crystal	symmetry	functional	ΔEf [eV atom⁻¹]
AgW3	Immm	PET-OMat-S (machine-learned potential)	0.56